Task: estimate the r2SCAN result for Ti3Mn2RuSi3 (Amm2).
Answer: Mn–Si nearest-neighbor distance 2.30 Å, Ru–Si nearest-neighbor distance 2.35 Å and Ti–Si nearest-neighbor distance 2.52 Å

Task: estimate the r2SCAN+U result for Ba3PaV2O9 (Cm).
Answer: V–O nearest-neighbor distance 1.82 Å, Pa–O nearest-neighbor distance 2.14 Å and Ba–O nearest-neighbor distance 2.82 Å